{"formula": "gallium oxide (Ga2O3)", "case": "hafnium–vacancy pair moving on the gallium sublattice, β-phase, q = -2", "xc": "RPA+ on r²SCAN's orbitals", "remark": "r2SCAN's barrier changed by -0.35 eV from the smaller supercell to the larger, so it may not be converged in the cell's size; this method missed its lab check", "Em along [0 1 0] [eV]": 2.53}
{"formula": "HfI4", "sg": "C2/c", "case": "Nb on Hf's site", "xc": "HSE06", "remark": "further charges may be stable", "(0/+) level relative to the valence band maximum [eV]": 0.77, "(0/+) level's depth below the conduction band minimum [eV]": 2.09, "(-/0) level relative to the valence band maximum [eV]": 1.89, "(-/0) level's depth below the conduction band minimum [eV]": 0.97}
{"formula": "copper niobium sulfide (CuNbS3)", "sg": "Pnma, No. 62", "case": "fluorine atom occupying a sulfur lattice site (FS), Wyck. 4c, x/a = 0.42, y/b = 0.25, z/c = 0.67", "xc": "HSE06", "remark": "further charges may be stable", "(0/+) level relative to the valence band maximum [eV]": 0.60, "(0/+) level's depth below the conduction band minimum [eV]": 0.41}
{"formula": "LuYO2(O2)", "sg": "Cm", "case": "(100) surface, ending in O over O and Lu", "xc": "r2SCAN", "work function Φ [eV]": 6.60}
{"formula": "scheelite-type DyNbO4", "case": "dysprosium vacancy (VDy)", "xc": "r²SCAN with HSE06 band edges", "remark": "further charges may be stable", "non-4f unpaired-electron count for net charge +3": 0.00, "non-4f unpaired-electron count for net charge +2": 1, "non-4f unpaired-electron count for net charge +1": 0.00, "non-4f unpaired-electron count for net charge -1": 0.00, "non-4f unpaired-electron count for net charge -2": 1, "non-4f unpaired-electron count for net charge -3": 0.00}
{"formula": "zinc-blende InP", "sg": "F-43m", "case": "Ru on In's site, in the growth that favours it most", "xc": "r²SCAN+rVV10 with HSE06 band edges", "charge-state +1 formation energy (EF at the VB maximum) [eV]": 1.76, "charge-state 0 formation energy (EF at the VB maximum) [eV]": 2.54, "charge-state -1 formation energy (EF at the VB maximum) [eV]": 3.82, "charge-state -2 formation energy (EF at the VB maximum) [eV]": 5.66}
{"formula": "barium strontium oxide (Ba5SrO6)", "sg": "C2/m, No. 12", "case": "chlorine atom occupying an oxygen lattice site (ClO), on the 8j site with fractional coordinates 0.24, 0.34, 0.74", "xc": "HSE06", "(0/+) level relative to the valence band maximum [eV]": 3.48, "(0/+) level's depth below the conduction band minimum [eV]": 0.00}
{"formula": "Zr2N2Se", "sg": "P63/mmc, No. 194", "case": "aluminum atom occupying a zirconium lattice site (AlZr)", "xc": "r²SCAN with HSE06 band edges", "(-/0) level relative to the valence band maximum [eV]": 0.01, "(-/0) level's depth below the conduction band minimum [eV]": 1.14}
{"formula": "Ba2ZnMoO6", "sg": "Fm-3m", "case": "La on Ba's site", "xc": "r²SCAN with HSE06 band edges", "remark": "further charges may be stable", "spectral width of the emission at T = 300 K (h⁺ capture, initial q = 0) [eV]": 0.61}
{"formula": "EuPdIn2", "sg": "Cmcm", "case": "(010) surface, ending in Eu over 2 In", "xc": "r2SCAN", "outward relaxation of surface Eu atoms relative to the slab center [Å]": -0.07}
{"formula": "Ba2BN2F", "sg": "Pnma, No. 62", "case": "fluorine vacancy (VF)", "xc": "r²SCAN with HSE06 band edges", "spectral width of the emission at T = 300 K (h⁺ capture, initial q = 0) [eV]": 0.49}
{"formula": "Cs2SO4", "sg": "Pnma", "case": "Cl on O's site, site 4c at 0.44 0.25 0.59, in the growth that favours it most", "xc": "r²SCAN with HSE06 band edges", "defect formation energy E^f for a mid-gap Fermi level [eV]": 2.03}
{"formula": "LaCuTeS", "sg": "P21/c, No. 14", "case": "(010) slab, terminated by La over Te, from the bulk band edges", "xc": "HSE06", "E_vac − E_VBM [eV]": 3.48}
{"formula": "monoclinic LaTaO4", "case": "tantalum on the lanthanum site (TaLa)", "xc": "r²SCAN with HSE06 band edges", "remark": "further charges may be stable", "spectral width of the emission at T = 300 K (h⁺ capture, initial q = +1) [eV]": 0.63}
{"formula": "lanthanum iridium silicide (LaIr3Si7)", "sg": "R-3c, No. 167", "case": "(0001) slab, terminated by 3 Si over Ir3Si", "xc": "r2SCAN", "work function Φ [eV]": 5.22}
{"formula": "Ba4SeS3", "sg": "Cmmm, No. 65", "case": "fluorine atom occupying a sulfur lattice site (FS), lattice site 4e (0.25, 0.25, 0), growth environment where the defect forms most readily", "xc": "r²SCAN+rVV10 with HSE06 band edges", "remark": "further charges may be stable", "charge-state +1 formation energy (EF at the VB maximum) [eV]": -2.09, "charge-state 0 formation energy (EF at the VB maximum) [eV]": 0.87}